compound	space group	case	theory	result
Sc3AsSeS	Imm2	-1% biaxial strain in the (001) plane	HSE06	electronic density of states near the Fermi level (within about 0.2 eV) 0.350 states/eV per atom
CdRhBr6	R-3	-	vdW-DF-C09	electronic density of states near the Fermi level (within about 0.2 eV) 0.657 states/eV per atom
LaYFe2CSi2	Cm	-2.4% uniaxial strain along [010]	HSE06	electronic density of states near the Fermi level (within about 0.2 eV) 0.249 states/eV per atom; energy difference ΔE with respect to the unstrained lattice 6.553 meV per atom; applied uniaxial stress (σ > 0 for tension) -5.265 GPa
tetragonal AlAg2Ti3	P4/mmm	-	HSE06	electronic density of states near the Fermi level (within about 0.2 eV) 0.860 states/eV per atom; C11 122.6 GPa; C12 137.0 GPa; C13 92.45 GPa; C33 171.2 GPa; C44 81.67 GPa